Simulation summary

Crystal & Space group & System & Functional & Remark & Result \\
\hline
ScAgO$_2$ & P6$_3$/mmc, hexagonal & Mg$_{\mathrm{Ag}}$, Mg doping level: 12.5% & DFT-PBE & doubtful: the moment doesn't fit the electron count, so bands are partly filled on this k-mesh & M$_{tot}$ per cell 0.810 Bohr magnetons; largest local spin magnetic moment μ$_{spin}$ 0.030 Bohr magnetons \\
FePtNi$_6$ & Fm$\bar{3}$m, cubic & Au$_{\mathrm{Pt}}$, 1 out of 4 & WC & doubtful & M$_{tot}$ per cell 26.84 Bohr magnetons \\
ordered Ga$_{0.5}$Al$_{0.5}$N & P3m1, trigonal & neutral V$_{\mathrm{Ga}}$, 36-atom host supercell & DFT-PBE & - & M$_{tot}$ per cell 3 Bohr magnetons; largest local spin magnetic moment μ$_{spin}$ 0.458 Bohr magnetons \\
ScInAlN$_3$ & Cc, monoclinic & Zn$_{\mathrm{Al}}$, 1 out of 6 & DFT (r2SCAN) & - & M$_{tot}$ per cell 1 Bohr magnetons; largest local spin magnetic moment μ$_{spin}$ 0.316 Bohr magnetons \\
NiGa2S4 & - & neutral Ga vacancy in a sheet, 28-atom cell & DFT-PBE & - & M$_{tot}$ per cell 5 Bohr magnetons; largest local spin magnetic moment μ$_{spin}$ 1.009 Bohr magnetons \\
GaAl$_5$N$_6$ & P31m, trigonal & Pb$_{\mathrm{Al}}$ (site 1 of 2), 1 out of 15 & DFT-PBEsol & - & M$_{tot}$ per cell 0.926 Bohr magnetons; largest local spin magnetic moment μ$_{spin}$ 0.130 Bohr magnetons \\
Ga4SeS3 & P3m1 & As substituting for S (site 2 of 3), 1 in 12 & PBE+D3(BJ) & doubtful: the moment doesn't fit the electron count, so bands are partly filled on this k-mesh & M$_{tot}$ per cell 0.562 Bohr magnetons; largest local spin magnetic moment μ$_{spin}$ 0.092 Bohr magnetons \\
YAlN$_2$ & P3m1, trigonal & C$_{\mathrm{N}}$ (site 6 of 6), C doping level: 16.7% & MS2 & - & M$_{tot}$ per cell 1 Bohr magnetons; largest local spin magnetic moment μ$_{spin}$ 0.205 Bohr magnetons \\
ordered Ga$_{0.5}$Al$_{0.5}$P & P3m1, trigonal & Si$_{\mathrm{P}}$ (next to 3 Al and 1 Ga), 1 out of 18 & r2SCAN+D3(BJ) & doubtful & M$_{tot}$ per cell 0.500 Bohr magnetons; largest local spin magnetic moment μ$_{spin}$ 0.074 Bohr magnetons \\
ordered In$_{0.75}$Ga$_{0.25}$N & P3m1, trigonal & C$_{\mathrm{N}}$ (site 2 of 4), C doping level: 25% & DFT-PBEsol & doubtful & M$_{tot}$ per cell 0.206 Bohr magnetons; largest local spin magnetic moment μ$_{spin}$ 0.058 Bohr magnetons \\
In2GaAlO6 & P-6m2 & neutral In vacancy, 30-atom cell & DFT-PBEsol & - & M$_{tot}$ per cell 3 Bohr magnetons; largest local spin magnetic moment μ$_{spin}$ 0.295 Bohr magnetons \\
α-aluminum sulfide & - & As$_{\mathrm{S}}$ (site 2 of 3), 1 out of 18 & mBJ & - & M$_{tot}$ per cell 1 Bohr magnetons; largest local spin magnetic moment μ$_{spin}$ 0.366 Bohr magnetons \\
MgCdZn$_4$O$_6$ & P1, triclinic & neutral F$_{\mathrm{i}}$, 24-atom host supercell & DFT-PBE & doubtful: the moment doesn't fit the electron count, so bands are partly filled on this k-mesh & M$_{tot}$ per cell 0.641 Bohr magnetons; largest local spin magnetic moment μ$_{spin}$ 0.086 Bohr magnetons \\
carbon & - & P$_{\mathrm{C}}$ in a sheet, P doping level: 12.5% & PBE+D3 & doubtful: the moment doesn't fit the electron count, so bands are partly filled on this k-mesh & M$_{tot}$ per cell 0.755 Bohr magnetons; largest local spin magnetic moment μ$_{spin}$ 0.182 Bohr magnetons \\
ordered Ge$_{0.5}$Si$_{2.5}$N$_4$ & Pm, monoclinic & C$_{\mathrm{N}}$ (site 6 of 8), 1 out of 16 & DFT-PBEsol & - & M$_{tot}$ per cell 1 Bohr magnetons; largest local spin magnetic moment μ$_{spin}$ 0.365 Bohr magnetons \\
wurtzite aluminum phosphide & - & neutral Al$_{\mathrm{P}}$, 36-atom host supercell & r2SCAN0 & - & M$_{tot}$ per cell 2 Bohr magnetons; largest local spin magnetic moment μ$_{spin}$ 0.196 Bohr magnetons \\